First-principles data

| formula | space group | system | method | remark | electron affinity [eV] |
|---|---|---|---|---|---|
| (100)-oriented ordered Hg0.4Zn0.6Te surface | I-4m2, No. 119 | 8.8 Å film | GGA-PBEsol | - | 4.02 |
| (001)-oriented ordered Rb0.5Li0.5Br surface | Immm, No. 71 | 7.7 Å film | r2SCAN+rVV10 | - | 1.90 |
| (100)-oriented Li2InSbSe4 surface | I-4m2, No. 119 | 8.4 Å film | GGA-PBEsol | - | 4.59 |
| silicon arsenide | - | point defect V_Si[0] (site 3 of 3) in a sheet, 36-atom cell | r2SCAN+D4 | - | 4.74 |
| La2NSeF | C2/m | (110) surface, 7.6 Å film | HISS | doubtful: the cells may differ in a second way, such as a distortion that only some of them made, so their differences needn't come from the stated change | 1.42 |
| AgZn2AlSe4 (silver zinc aluminum selenide) | I-42m, No. 121 | (100)-oriented surface, 5.8 Å film | r²SCAN | - | 4.16 |
| Ca2NbN3 (calcium niobium nitride) | C2/c, No. 15 | (001)-oriented surface, 5.3 Å film | r²SCAN | - | 1.36 |
| (100)-oriented ordered Cd0.2Hg0.4Zn0.4Se surface | Imm2, No. 44 | 8.3 Å film | HISS | - | 4.18 |
| (100)-oriented ordered Ga0.8Al0.2As surface | Imm2, No. 44 | 4.0 Å film | optB88-vdW | - | 3.55 |
| (100)-oriented Cu2SiSe3 surface | Imm2, No. 44 | 11.7 Å film | HSE | - | 4.69 |
| ScGaO3 (scandium gallium oxide) | C2/c, No. 15 | (001)-oriented surface, 7.9 Å film | HISS | - | 2.44 |
| (001)-oriented beryllium diphosphide surface | P2_1/c, No. 14 | 6.9 Å film | HSE | - | 3.60 |
| (11-20)-oriented ordered In0.5Ga0.5P surface | P3m1, No. 156 | 8.0 Å film | r²SCAN | - | 3.68 |
| BaBi2O6 (barium bismuth oxide) | P-31m, No. 162 | (11-20)-oriented surface, 8.4 Å film | N12-SX | - | 5.29 |
| SnGe2 (tin germanide) | C2/m, No. 12 | (100)-oriented surface, 12.6 Å film, hydrogen-capped | GGA-PBEsol | - | 4.11 |
| (001)-oriented InRhO3 perovskite surface | - | 7.9 Å film | HSE | - | 4.06 |